First-principles data

* Zr₄PdAu [I422], lattice parameters set to Zr₄PdCu values: DFT-r2SCAN mean distance to the nearest neighbour 2.778 Å, mean distance from the Au site to its 10 nearest neighbours 2.806 Å
* Ca₂N₂F [C2/c], +2% (001) biaxial strain, out-of-plane dimension fixed: DFT-r2SCAN mean distance to the nearest neighbour 1.930 Å, shortest distance from N to its first shell of neighbours 1.330 Å, longest distance from N to its first shell of neighbours 1.330 Å
* Hf₂Mo₂CN₂ [Imm2], lattice parameters set to Hf₂Nb₂CN₂ values: DFT-r2SCAN mean distance to the nearest neighbour 2.175 Å, mean distance from the Mo site to its first shell of neighbours 2.228 Å
* Sn₃AsO₄F₃ [R3], lattice parameters set to Sn₃PO₄F₃ values: DFT-r2SCAN mean distance to the nearest neighbour 1.900 Å
* 10H-ZnS, -2.4% (0001) biaxial strain, out-of-plane dimension fixed: DFT-r2SCAN mean distance to the nearest neighbour 2.295 Å, shortest distance from S to its first shell of neighbours 2.294 Å, longest distance from S to its first shell of neighbours 2.307 Å
* NiSn [P6₃/mmc], lattice parameters set to PtSn values: DFT-r2SCAN mean distance to the nearest neighbour 2.746 Å, mean distance from the Ni site to its 8 nearest neighbours 2.750 Å
* ScTiAl4 [F-43m], on the lattice of ScHfAl4: DFT-r2SCAN mean distance to the nearest neighbour 2.795 Å, mean distance from the Ti site to its 16 nearest neighbours 3.137 Å
* AlNiP [P6₃/mmc], lattice parameters set to MgNiP values: DFT-r2SCAN mean distance to the nearest neighbour 2.379 Å, mean distance from the Al site to its 12 nearest neighbours 2.831 Å